Simulation summary

* Si(100)-2×1 with the dangling bond of every dimer atom saturated by one H, etch step (*Si)2SiH2 → the surface without it + SiH2(g) (SiH2 leaving; once the site has reacted with 1 H2), simulation box with 1.18 nm² in-plane area: r2SCAN+rVV10 (remark: its k-points omit Γ, so the gap may be too wide) E_HOMO − E_vac of the slab before reaction -5.26 eV, E_LUMO (slab, before reaction, vs. vacuum) -3.52 eV, slab HOMO energy vs. vacuum after reaction, with any gas-phase product removed -5.36 eV, lowest unoccupied energy level of the slab relative to vacuum after the reaction step and removal of any gaseous product -4.35 eV
* amorphous SiO2 with 4.1 F per nm², etch step (*O)SiF3 + HF(g) → *OH + SiF4(g) (HF breaking the last Si-O back bond; once the site has reacted with 1 HF), at the Si that starts bonded to F at 1.56, F at 1.57, F at 1.57 and O at 1.61 Å, whose 1.61 Å bond breaks, 1.45 nm² cell: r2SCAN+rVV10 (remark: one edge is a state of the slab's back; one patch of a glass that a learned potential made; one site of one small amorphous model; the surface is metastable, as it has a lower form) E_HOMO − E_vac of the slab before reaction -8.87 eV, E_LUMO (slab, before reaction, vs. vacuum) -2.41 eV, slab HOMO energy vs. vacuum after reaction, with any gas-phase product removed -8.94 eV
* amorphous Si₃N₄ with NH₂ and NH surface densities of 4.3 and 4.3 nm⁻², etch step (*N)3Si(NH2) + HF(g) + H2O(g) → (*N)2SiF(NH2) + *NH + H2O(g) (HF breaking the Si-N back bond, with H2O as the proton's relay), Si center with Si-N distances of 1.73, 1.73, 1.79 and 1.79 Å before reaction, 1.79 Å bond cleaved, 1.16 nm² simulation cell: r2SCAN+rVV10 (remark: its edge-sharing tetrahedra may be unusually reactive; one patch of a glass that a learned potential made; one site of one small amorphous model; the surface is metastable, as it has a lower form) slab HOMO energy vs. vacuum after reaction, with any gas-phase product removed -4.75 eV, lowest unoccupied energy level of the slab relative to vacuum after the reaction step and removal of any gaseous product -0.94 eV, outward surface dipole change per cell from before to after the step, with any gas-phase product removed -0.14 e Å
* pristine amorphous HfO₂ surface, periodic surface cell, 1.19 nm² in area: HSE06-D3(BJ)//r2SCAN+rVV10 (remark: one patch of a glass that a learned potential made) highest occupied energy level of the slab with respect to vacuum -7.79 eV, LUMO energy of the slab with respect to the vacuum level -2.43 eV
* clean Si(001)-2×1, calculated in a cell of four dimers, neutral Ge atom on Si's site, 1.18 nm² cell: r2SCAN+rVV10 (remark: its k-points omit Γ, so the gap may be too wide) highest occupied level of the slab (with Ge in the sixth atomic layer, relative to vacuum) -5.33 eV, lowest unoccupied level of the slab (with Ge in the sixth atomic layer, relative to vacuum) -4.88 eV, highest occupied level of the slab (with Ge in the ninth atomic layer, relative to vacuum) -5.33 eV, lowest unoccupied level of the slab (with Ge in the ninth atomic layer, relative to vacuum) -4.88 eV